Relaxed structures from a DFT study of the reaction HI* → H* + I* on Mo(110) precovered with 1.7 PhEt per nm²

They can include metastable forms and reference structures, such as a clean host or a free molecule. Learned potentials proposed many of the starting structures, and made any amorphous part.

A slab (C24H30Mo100), relaxed in rev-vdW-DF2 with the first 50 atoms held:
154
Lattice="13.6343 0 0 -4.5448 12.8545 0 0 0 25" pbc="T T F"
Mo 0 0 6
Mo 2.727 0 6
Mo 5.454 0 6
Mo 8.181 0 6
Mo 10.907 0 6
Mo -0.909 2.571 6
Mo 1.818 2.571 6
Mo 4.545 2.571 6
Mo 7.272 2.571 6
Mo 9.998 2.571 6
Mo -1.818 5.142 6
Mo 0.909 5.142 6
Mo 3.636 5.142 6
Mo 6.363 5.142 6
Mo 9.089 5.142 6
Mo -2.727 7.713 6
Mo 0 7.713 6
Mo 2.727 7.713 6
Mo 5.454 7.713 6
Mo 8.181 7.713 6
Mo -3.636 10.284 6
Mo -0.909 10.284 6
Mo 1.818 10.284 6
Mo 4.545 10.284 6
Mo 7.272 10.284 6
Mo 0.909 1.286 8.226
Mo 3.636 1.286 8.226
Mo 6.363 1.286 8.226
Mo 9.089 1.286 8.226
Mo 11.816 1.286 8.226
Mo 0 3.856 8.226
Mo 2.727 3.856 8.226
Mo 5.454 3.856 8.226
Mo 8.181 3.856 8.226
Mo 10.907 3.856 8.226
Mo -0.909 6.427 8.226
Mo 1.818 6.427 8.226
Mo 4.545 6.427 8.226
Mo 7.272 6.427 8.226
Mo 9.999 6.427 8.226
Mo -1.818 8.998 8.226
Mo 0.909 8.998 8.226
Mo 3.636 8.998 8.226
Mo 6.363 8.998 8.226
Mo 9.089 8.998 8.226
Mo -2.727 11.569 8.226
Mo 0 11.569 8.226
Mo 2.727 11.569 8.226
Mo 5.454 11.569 8.226
Mo 8.181 11.569 8.226
Mo 0.013 0.007 10.447
Mo 4.554 2.569 10.435
Mo 10.003 2.557 10.438
Mo 6.383 5.146 10.45
Mo 11.818 5.131 10.438
Mo 0.007 7.711 10.432
Mo 5.449 7.698 10.45
Mo 7.279 10.28 10.444
Mo -1.815 12.839 10.448
Mo 5.439 0.001 10.462
Mo 8.165 0.015 10.455
Mo 1.815 2.572 10.479
Mo 7.269 2.584 10.462
Mo 12.714 2.57 10.462
Mo 3.65 5.135 10.462
Mo 9.1 5.125 10.469
Mo 0.896 5.157 10.453
Mo 2.731 7.705 10.459
Mo 8.16 7.715 10.452
Mo 10.903 7.716 10.475
Mo -3.639 10.299 10.458
Mo -0.899 10.279 10.464
Mo 1.826 10.279 10.45
Mo 4.558 10.28 10.461
Mo 6.382 12.845 10.472
Mo 0.91 1.263 12.57
Mo 9.114 1.279 12.574
Mo 11.832 1.274 12.588
Mo 8.202 3.832 12.586
Mo 2.707 3.877 12.582
Mo 1.838 6.423 12.592
Mo 4.544 6.434 12.58
Mo 7.28 6.415 12.582
Mo 9.979 6.448 12.575
Mo -1.781 9.003 12.576
Mo 0.922 8.992 12.582
Mo 3.626 8.992 12.59
Mo 2.749 11.528 12.595
Mo -2.709 11.556 12.579
Mo 0.036 11.553 12.594
Mo 5.396 11.591 12.605
Mo 3.665 1.276 12.684
Mo 6.404 1.259 12.741
Mo 5.468 3.842 12.681
Mo 10.934 3.857 12.692
Mo -0.897 6.417 12.687
Mo 6.373 9 12.684
Mo 9.129 8.977 12.749
Mo 8.175 11.55 12.697
Mo 0.031 3.83 12.757
C 3.833 3.005 14.578
C 11.186 5.745 14.588
C 6.562 10.728 14.583
C 4.867 0.783 14.848
H 2.947 3.632 14.834
C -0.01 5.511 14.839
H 10.3 6.374 14.838
C 9.009 10.543 14.833
H 5.666 11.345 14.842
C 6.186 1.388 14.934
C 3.659 1.57 14.861
C 6.285 2.835 14.889
C 12.162 3.492 14.924
C 5.115 3.657 14.866
C -0.141 4.063 14.949
C 10.998 4.319 14.874
C -1.155 6.387 14.866
C 7.577 8.496 14.876
C 8.901 9.092 14.932
C 6.399 9.305 14.874
C 7.844 11.401 14.864
H 1.534 1.507 15.191
H 7.225 3.28 15.234
H 0.949 5.938 15.167
H 7.489 7.453 15.205
H -1.78 8.43 15.177
H -3.681 10.975 15.195
H 0.243 12.594 15.185
H 12.054 2.47 15.292
H 10.074 3.976 15.345
H 5.131 4.643 15.334
H 5.473 8.933 15.314
H 6.994 0.819 15.399
H 9.694 8.549 15.448
H 11.534 0.406 15.466
H 0.649 3.508 15.459
H -0.083 8.112 15.545
H 2.387 0 15.559
H 13.302 0.339 15.618
C -1.096 7.683 15.641
C 2.461 1.098 15.652
C 7.833 12.611 15.77
C 2.517 1.502 17.132
C -1.462 7.507 17.121
H 2.565 2.597 17.243
H -2.482 7.107 17.234
C 7.686 12.235 17.251
H 6.76 11.667 17.424
H 3.408 1.077 17.617
H -0.771 6.803 17.611
H 8.53 11.609 17.582
H 1.627 1.144 17.672
H -1.411 8.467 17.656
H 12.203 0.279 17.887
